{"compound": "Cu6SeS5", "space_group": "Cm", "system": "-2.4% equibiaxial strain in (010), other strain components zero", "method": "r2SCAN", "calculated VBM–CBM gap [eV]": 0.00}
{"compound": "rutile GeO2", "method": "GW (G0W0@PBE)", "calculated VBM–CBM gap [eV]": 3.63, "experiment": "band gap 4.68 eV (rutile)"}
{"compound": "Pb2CdS2Se", "space_group": "P3m1", "method": "LAK", "calculated VBM–CBM gap [eV]": 1.38}
{"compound": "InGaP2", "space_group": "P3m1", "system": "biaxial ε_∥ = -2.25%, (10-10) plane", "method": "r2SCAN", "calculated VBM–CBM gap [eV]": 0.96, "experiment": "InGaP2 (phase not stated): band gap 1.83 eV (p-type layer in tandem cell)"}
{"compound": "Y3Sc4N7", "space_group": "C2/m", "system": "C2/m-ordered, unlike-pair fraction 48%", "method": "HSE06", "calculated VBM–CBM gap [eV]": 1.00}
{"compound": "Li2TaNbO6", "space_group": "R-3", "system": "at 12 GPa", "method": "HSE06@PBE", "calculated VBM–CBM gap [eV]": 4.91}
{"compound": "HfSiC2", "space_group": "R3m", "method": "RPBE", "calculated VBM–CBM gap [eV]": 1.30}
{"compound": "Hf3TiO8", "space_group": "Pmmm", "method": "LDA", "calculated VBM–CBM gap [eV]": 2.30}
{"compound": "VIrSi2", "space_group": "Pmc21", "system": "-2% biaxial strain in the (001) plane", "method": "TPSS", "calculated VBM–CBM gap [eV]": 0.00}
{"compound": "GeSi3", "space_group": "P-4m2", "method": "HSE06", "calculated VBM–CBM gap [eV]": 0.92}
{"compound": "In2GaAlN4", "space_group": "P3m1", "system": "+1% equibiaxial strain in (0001), other strain components zero", "method": "MS2", "calculated VBM–CBM gap [eV]": 0.49}
{"compound": "Pt2Si", "space_group": "Pnma", "system": "on the lattice of Co2Si", "method": "PBEsol", "calculated VBM–CBM gap [eV]": 0.00}